Calculated properties

[LDA] NbWS2Se2 (Cm): density of states N(E) averaged over approximately EF ± 0.2 eV = 0.496 states/eV per atom
[PBE] TiMoGe2Si2 (C2), (100) surface plane, 8.4 Å film: density of states N(E) averaged over approximately EF ± 0.2 eV = 0.552 states/eV per atom
[PBEsol] LiMoC2 (R-3m), (11-20) surface plane, 7.7 Å film: density of states N(E) averaged over approximately EF ± 0.2 eV = 0.273 states/eV per atom
[PBE+D3(BJ)] B2 MgLa (Pm-3m), (110) surface plane, 16.8 Å film: density of states N(E) averaged over approximately EF ± 0.2 eV = 1.109 states/eV per atom
[PBEsol] HfTiGeSi3, (100) film, about 9 Å thick (on the ordered crystal's own axes), with Pd for the outermost Ge: density of states N(E) averaged over approximately EF ± 0.2 eV = 0.558 states/eV per atom
[PBEsol] Ti3Sn2Sb2 (C2/m), (100) surface plane, 13.1 Å film: density of states N(E) averaged over approximately EF ± 0.2 eV = 1.035 states/eV per atom
[PBEsol] rhombohedral Bi (R-3m), (0001) surface, 7.8 Å film: density of states N(E) averaged over approximately EF ± 0.2 eV = 0.128 states/eV per atom
[PBEsol] B20 chromium monosilicide, (001) surface plane, 9.1 Å film (remark: doubtful): density of states N(E) averaged over approximately EF ± 0.2 eV = 1.006 states/eV per atom
[PBEsol] TiNbO4 (I-4m2), (100) surface, 7.8 Å film: density of states N(E) averaged over approximately EF ± 0.2 eV = 0.186 states/eV per atom
[PBEsol] IrAl3 (R-3m), (11-20) surface plane, 4.3 Å film (remark: doubtful): density of states N(E) averaged over approximately EF ± 0.2 eV = 0.679 states/eV per atom
[PBE+SOC] face-centered cubic platinum, (001) surface plane, 7.9 Å film: density of states N(E) averaged over approximately EF ± 0.2 eV = 1.722 states/eV per atom
[r2SCAN] MnAl12 (Im-3), (001) surface plane, 11.1 Å film: density of states N(E) averaged over approximately EF ± 0.2 eV = 0.359 states/eV per atom